Formula & Space group & System & Theory & Result \\
\hline
FeB-type LaSi & - & (010)-oriented surface, thickness t = 6.0 Å & WC & density of states within about 0.2 eV of the Fermi level 1.087 states/eV per atom \\
MoHf2WSe8 & Pmm2 & - & rev-vdW-DF2 & volume 22.9 Å³ per atom \\
W2B & I4/mcm & point defect Mn_W, site fraction 1/16 & DFT-PBEsol & lattice constant a 5.522 Å; lattice constant c 4.717 Å; mean distance from the doped site to its 15 nearest neighbours 2.711 Å; change in volume per atom -1.462 % \\
brownmillerite In2Sr2O5 & Ima2 & point defect P_O (site 3 of 3), P doping level: 10% & DFT-PBEsol & net spin moment of the cell 0.999 μB; largest spin moment on one atom 0.364 μB \\